First-principles data

1. aluminum arsenide (AlAs) (F-43m, No. 216), Mg on Al's site at the As core of the 90° Shockley partial, Burgers vector 1/6⟨112⟩, line along ⟨110⟩, glide plane (111), core structure: glide set, with the double-period reconstruction, one defect per 16.1 Å of line: r2SCAN distance from Mg to its nearest atom (in the bulk, charge -1) 2.55 Å, Löwdin charge of Mg (in the bulk, charge -1) 1.44 e